Computed values

crystal; space group; case; method; remark; result
SiO2(101)-supported Mg_6 (α-cristobalite phase, 2.4 –OSiMe3 and 2.4 –OH per nm² of surface); -; minimum-energy configuration found, non-reacted with the surface; r2SCAN+rVV10; "this method missed its lab check; may include a change of the surface itself; an atom lies within the surface; includes a change of depth between the clusters; rests on an intact structure that is metastable against reacting with the surface"; E_frag (4 + 2 atoms, fragments adsorbed) 1.16 eV
alpha-Al2O3; R-3c; Au on Al's site, charge 0, spin 1, about C3 symmetry, nucleus: Au with 6 O at 2.06 to 2.16 Å, part of the defect and with the most spin; HSE06; -; "net spin within the atom's Voronoi cell 0.967 electrons; s-projected spin magnetization within the atom's PAW sphere -0.022 electrons; p-orbital spin population in the atom's PAW sphere -0.017 electrons; d-orbital spin population in the atom's PAW sphere 0.982 electrons"
OsAl; Pm-3m; free-standing 0.85 nm thick (110) film, 4 atomic layers, 300 K, current along [001]; PBEsol on rescaled r2SCAN geometries; not checked against measurements; "Sharvin conductance per unit width with EF shifted by -0.2 eV 12.3 G₀/nm; Sharvin conductance per unit width with EF shifted by -0.1 eV 11.8 G₀/nm; Sharvin conductance per unit width with EF shifted by +0.1 eV 13.3 G₀/nm; Sharvin conductance per unit width with EF shifted by +0.2 eV 13.0 G₀/nm"
aqueous In–As cleavage intermediate of In(OH)2(H2O)-AsH2 (cluster model for InAs) with OH⁻ as the attacking species; -; "1 further explicit water, etchant at 1 mol/L, hydrolysis; at this point: with the bond broken and no new group other than water on the metal"; ωB97M-V/SMD//B3LYP-D4; -; "In-As WBO (bond to leaving group) 0.06; IAO charge on the central In atom 1.56 e; IAO charge on the leaving As -0.66 e"
Co(Me-amd)2 adsorbed on Co/Si-terminated CoSi(100) precovered with 14.1 Si per nm²; -; 1.56 nm² cell, Me-amd: N,N'-dimethylacetamidinate; RPBE//rev-vdW-DF2; "the same calculation in rev-vdW-DF2 missed its lab check on clean surfaces; the surface itself rearranges; the clean surface was searched harder than the layer"; adsorption energy penalty vs. the clean surface (positive = weaker binding) 0.25 eV
indium gallium zinc oxide; R3m; Zr replacing Ga, modeled as ordered, q = +1 defects at 1E20/cm³, no phonon scattering by electrons or holes; PBEsol (partly with r2SCAN force constants) + T-matrix and Boltzmann transport; "the same calculation in r2SCAN missed its lab check on dopants that give free carriers; the real, disordered material conducts heat much less well"; mean phonon-defect scattering rate τ⁻¹ at 1.5 THz from the mass perturbation VM alone 0.061 ns⁻¹
SiCl4 adsorbed on Si-terminated tetragonal WSi2(112) precovered with 14.5 F per nm²; -; 1.24 nm² cell; optB88-vdW//rev-vdW-DF2; "the same calculation in rev-vdW-DF2 missed its lab check on clean surfaces; the surface itself rearranges; the layer rearranges into a lower form than its reference; the layer has a lower arrangement that the search missed; may include a further rebuilding of the surface"; "ΔE_ads (negative for stable adsorption) -0.52 eV; adsorption energy penalty vs. the clean surface (positive = weaker binding) -0.01 eV"
B_Si defect near the interface of a HfO2/SiO2 stack on Si-strained Si0.75Ge0.25(001); -; interface 1 (upper (001) face of Si0.75Ge0.25 under SiO2), 0.0 Å into Si0.75Ge0.25; HSE06; "one site in one model; this method missed its lab check"; thermodynamic charge-state transition energy (0/-1) from the valence band top of Si0.75Ge0.25 0.33 eV
initially bare hexagonal La2O3(0001), after adsorbing 1.7 HBr per nm²; -; removal of one surface atom as H2O(g), 1.20 nm² cell; rev-vdW-DF2//r2SCAN+rVV10; "not checked against measurements; an upper bound"; energy required for removal at the least strongly held site found, any ligands being taken from the surface 1.39 eV
monoclinic gallium oxide; -; complex of Be replacing Ga and Ti replacing Ga, charge state 0, on 4-fold and 6-fold coordinated Ga sites, C1 symmetry; r²SCAN; -; "interatomic distance d_Be–O from the defect Be, averaged over 2 adjacent O atoms 1.621 Å; total magnetic moment (spin contribution) 0 μ_B"
pristine (0001) face of beta-Si3N4; -; band of the antisymmetric deformation of CH3 bonded to N (4 modes per cell) at the reacting site after the step SiMe3(NMe2) → SiMe3* + NMe2*, cell covering 1.5 square nanometres; rev-vdW-DF2; "not checked against measurements; the product may have lower forms"; per-cell infrared absorption intensity for light polarized normal to the surface 16 km/mol
the reaction AlI3* → AlI2* + I* on Al/Ni-terminated NiAl(110) precovered with 3.7 (Cp) per nm²; -; 1.64 nm² cell; harmonic transition-state theory on optB88-vdW//rev-vdW-DF2; "the same calculation in rev-vdW-DF2 missed its lab check on clean surfaces' barriers; the barrier may be too high, as the path starts above the reactants' lowest state; the saddle has no imaginary mode on a rigid slab; any barrier to entering the layer is left out; may be too fast, as any rise to the separated fragments isn't counted"; log10 γ (reaction probability per gas-phase collision with the surface, no blocking by the layer, 300 °C) -4.8
In(OH)2(H2O)-OZn(OH)(H2O)2 cluster (model of an In-, Ga-, Zn- or Sn-based oxide such as IGZO or ITO) undergoing In-O bond cleavage by HF2⁻ in aqueous solution; -; microsolvated by 3 extra waters, 1 mol/L etchant, metal binds the entering ligand first; ωB97M-V/C-PCM//B3LYP-D4; "this method missed its lab check; includes the metal's uptake of water; the metal may hold too few waters; forms with a further bridge, which can be much lower, were left out"; Gibbs free energy change from the separated reactants to the product complex at 25 °C -51.0 kJ mol⁻¹
monoclinic zirconia; P21/c; complex of C replacing O and Mg replacing Zr, charge +1, spin 1/2, on the O site with 3 Zr at a mean 2.09 Å, about C1 symmetry, nucleus: Zr with 7 O at 2.05 to 2.30 Å, 3.0 Å from the atom with the most spin; PBEsol on HSE06 geometries; "this charge is never the stable one; the isotropic part is numerically unsure by about 3 MHz; the isotropic part lacks core polarization"; isotropic component of the ⁹¹Zr hyperfine tensor -26.7 MHz
protonolysis reaction Nb(CH3)3Cl2(g) + HCOOH(g) → Nb(HCOO)(CH3)2Cl2(g) + CH4(g); -; -; PW6B95-D3(BJ)//ωB97X-D3(BJ); the same calculation in ωB97M-V missed its lab check on transition metals' reaction enthalpies; enthalpy change from reactants to products at 298 K -140.8 kJ mol⁻¹
amorphous oxide with a metal composition of In:Ga:Zn = 1:4:1; -; "O atom (bonded to 2 Ga and 1 Zn; 3.72 Å from the defect) at interstitial H (charge -1; as a hydroxyl; nearest metals Zn at 2.4 Å, Ga at 2.4 Å, Ga at 2.4 Å, Ga at 2.5 Å and Ga at 2.7 Å)"; r²SCAN; "not checked against measurements; a learned potential made the glass; metals trap two of the electrons, and in HSE06 such forms are almost never as stable as charge +1; includes a lasting rearrangement of the glass; without the cell's charged background, about 0.2 eV higher per unit of positive charge; with the core hole its sign may differ"; "initial-state O 1s core-level binding energy shift relative to the O average in the defect-free film -0.18 eV; O 1s BE shift (initial state only, same atom, defective minus pristine) -0.06 eV"
isolated Al adatom at the B-type step (triangular microfacet) on Re(0001); -; -; RPBE; the same calculation in r2SCAN+rVV10 missed its lab check on metal adatoms; adsorption energy at the base of the step, with respect to an isolated atom (negative means binding) -3.967 eV
GeSe2 glass; -; one CH4 molecule, at rest in the deepest energy well of a single cell, centered 3.61 Å from the closest atom of the undisturbed matrix, with a closest contact of 3.09 Å between H and Se; r2SCAN+rVV10; a learned potential made the glass; "rigid-host harmonic ω_max of the guest 3130 cm^-1; guest harm. vib. freq. (2nd highest, glass fixed) 3120 cm^-1; 3rd highest guest harmonic frequency in the frozen-host approximation 3120 cm^-1; guest harm. vib. freq. (4th highest, glass fixed) 2990 cm^-1; guest harm. vib. freq. (5th highest, glass fixed) 1530 cm^-1; guest harm. vib. freq. (6th highest, glass fixed) 1530 cm^-1"
wurtzite AlN; P63mc; Os on Al's site, charge +3, spin 1, about C3v symmetry, nucleus: Al with 4 N at 1.84 to 2.03 Å, 3.1 Å from the atom with the most spin, mean of 3 alike; r2SCAN on HSE06 geometries; the isotropic part lacks core polarization; "isotropic hyperfine parameter a for ²⁷Al 10.1 MHz; ²⁷Al anisotropic hyperfine constant b (A∥ = a + 2b) 1.74 MHz"
vacancy-mediated diffusion of substitutional Ge paired with a vacancy on the Al sublattice along the Σ3 (111)[1-10] symmetric tilt boundary of CsCl-type IrAl; -; -; PBEsol; not checked against measurements; "migration barrier Em, [1-10] direction 1.42 eV; migration barrier Em, [11-2] direction 1.42 eV; lowest-direction migration energy relative to bulk -1.13 eV; migration barrier in the easiest direction minus the bulk's, plus the segregation energy -0.63 eV"
Si–Ge oxidation by H2O2(aq) in SiGe modeled as the Si(OH)F2-GeH3 cluster; -; reactants plus 3 explicit H2O, etchant conc. 1 M, multistep oxidative route; ωB97M-V/SMD//B3LYP-D4; "this method missed its lab check; ωB97M-V's barriers for Ge and SiGe are far above those from measured etch rates"; "ΔG‡(25 °C, largest rise from reactants or any earlier minimum) 69.7 kJ mol⁻¹; log₁₀(k_TST/s⁻¹) per bond (25 °C, [etchant] = 1 M) 0.6; log_10 of the per-bond second-order Eyring rate constant (M⁻¹ s⁻¹) at 25 °C in the dilute limit 0.6"
amorphous oxide with a metal composition of In:Ga:Zn = 3:1:1; -; O atom (bonded to 3 In and 1 Ga at 1.90 to 2.26 Å), pristine, quenched model 6; r2SCAN with semicore states; "such values missed their lab check; a learned potential made the glass"; nuclear quadrupole coupling constant C_Q of ¹⁷O -1.53 MHz
GaAlAs2 in the P-4m2 structure with 6.25% substitution of Al by Si (6.8×10²⁰ cm⁻³); -; ordered alloy, periodically repeated neutral dopants, lattice constants fixed at the undoped r2SCAN values, no SOC; TASK on r2SCAN geometries; "not checked against measurements; the sampled k-points may miss some valleys"; EF − EC 0.447 eV
TaAl3; I4/mmm; D022 structure, under a constant hydrostatic pressure of 8 GPa, in tension along [100], other stresses relaxed, stress and strain counted from the hydrostatic state; r²SCAN; past the first instability in r2SCAN; ΔV/V0 at 17.5% tensile strain 1.4 %